Calculations on TaCoTe$_{2}$ (space group P3m1) with r2SCAN yield a ΔH$_{f}$ of -0.40 eV/atom.